{"formula": "HfTa2Fe3", "sg": "P4/mmm", "case": "on the lattice of NbTa2Fe3", "xc": "HSE06 hybrid DFT", "magnetic moment [μB/atom]": 0.55}